Calculated properties

Formula & Space group & Case & Method & Result \\
\hline
rock-salt CaSe & Fm-3m & at 600 K & r²SCAN+rVV10 & κ$_{ph}$ 8.2 W/(m K); κ$_{L}$ (isotopically pure) 8.5 W/(m K); κ$_{L}$ at 100 nm grain size 5.6 W/(m K); lattice thermal diffusivity 5.1 mm²/s; C$_{V}$ per unit volume 1.59 MJ/(m³ K); anharmonic phonon line width in % of frequency (heat-capacity-weighted average) 2.1 \\
K$_{2}$SrZn$_{2}$O$_{4}$ & C2/m & T = 300 K & r2SCAN & κ$_{L}$,a 1.9 W/(m K); κ$_{L}$ along b 2.8 W/(m K); lattice thermal conductivity along the c axis 2.9 W/(m K) \\
cubic Tb$_{2}$O$_{3}$ & - & T = 300 K & r2SCAN & κ$_{ph}$ 13 W/(m K); κ$_{L}$ (isotopically pure) 13 W/(m K); κ$_{L}$ at 100 nm grain size 5.8 W/(m K); lattice thermal diffusivity 5.6 mm²/s; C$_{V}$ per unit volume 2.23 MJ/(m³ K); anharmonic phonon line width in % of frequency (heat-capacity-weighted average) 1.4 \\
CuPt-ordered GaAlAs2 & R3m & at 600 K & r2SCAN & κ$_{ph}$ 19 W/(m K); κ$_{L}$ (isotopically pure) 19 W/(m K); κ$_{L}$ at 100 nm grain size 9.9 W/(m K); lattice thermal diffusivity 11 mm²/s; C$_{V}$ per unit volume 1.77 MJ/(m³ K); anharmonic phonon line width in % of frequency (heat-capacity-weighted average) 0.82 \\